r2SCAN+rVV10 predicts that the reaction SiH2Cl2(g) → SiH2Cl* + Cl* (dissociative adsorption) at the two atoms of one dimer (bare Si and bare Si) on otherwise bromine-covered silicon (001)-(2×1) surface (2.36 nm² cell) has a product-state bond length of the newly formed Si–Si bond of 2.37 Å and an interatomic distance of the newly created Cl-Si bond in the reaction product of 2.06 Å.